Computed values

| formula | symmetry | system | theory | remark | result |
|---|---|---|---|---|---|
| CdMnO5Sr2 | Immm | - | vdW-DF2 | not the ground state | formation energy per atom -2.3 eV atom⁻¹ |
| Hf4MoN4V | Cm | - | hybrid DFT (HSE06) | - | calculated energy band gap 0.0 eV |
| Cr2NbO8Ti | C222 | constrained to the TiV2NbO8 lattice | AM05 | - | total magnetic moment per atom 0.4 μB per atom |
| BaMgP2Zn5 | P4/mmm | - | MACE-MPA-0 (machine-learned potential) | - | compression modulus 52 GPa |
| Lu2Ni2Zn | Immm | -1.5% axial strain in the [100] direction | DFT (PBEsol) | - | average volume per atom 17 Å³/atom |
| Sn4Ge4SeSTe6 | Pm | +2% biaxial strain in the (001) plane | hybrid DFT (HSE06) | - | average volume per atom 28 Å³/atom |
| NaBaLaBr6 | P3 | -0.5% biaxial strain in the (0001) plane | DFT (r2SCAN) | - | calculated direct band gap 3.602 eV |
| Fe2Co3 | P3m1 | -2% uniaxial strain along [0001] | DFT (PBEsol) | doubtful | density of states N(E) averaged over approximately E_F ± 0.2 eV 1.298 states/eV per atom; spin polarization around the Fermi energy -36.17 % |
| Al2Mn3PdZr2 | P3m1 | FM state | DFT (PBEsol) | - | density of states N(E) averaged over approximately E_F ± 0.2 eV 1.053 states/eV per atom; spin polarization around the Fermi energy -28.26 %; maximum site-projected spin moment 2.925 Bohr magnetons |
| La2Te2S | R-3m | -3% biaxial strain in the (0001) plane | HSE06+D3 | - | average volume per atom 34 Å³/atom |
| La3Te4 | I-43d | - | vdW-DF2 | - | calculated energy band gap 0.0 eV |
| NiAs-type IrSn | P63/mmc | +1.5% biaxial strain in the (11-20) plane | revTPSS | - | calculated energy band gap 0.0 eV |
| manganese(III) sulfide (Mn2S3) | R-3c | pressure: 6 GPa | DFT (r2SCAN) | - | density of states N(E) averaged over approximately E_F ± 0.2 eV 0.410 states/eV per atom; maximum site-projected spin moment 2.598 Bohr magnetons |
| CdMgO6Sn4 | Pm | (001) biaxial strain, ε = -2% | r²SCAN+D3(BJ) | - | cell length a 5.552 angstrom; cell parameter along the b axis 3.887 angstrom; c-axis length 9.510 angstrom; ρ_calc 5.728 g/cm³; avg. NN distance r_NN 2.087 angstrom; minimum first-shell distance around Mg 1.940 angstrom |
| Br2Cl4CsMnRb | I-4m2 | constrained to the CsKMnCl4Br2 lattice | DFT (PBEsol) | - | total magnetic moment per atom 0.3 μB per atom |
| In4NPBi2 | P3m1 | - | PET-MAD-S 1.6 (machine-learned potential) | - | lowest zone-center optical phonon frequency (negative if imaginary) 12.50 cm-1 |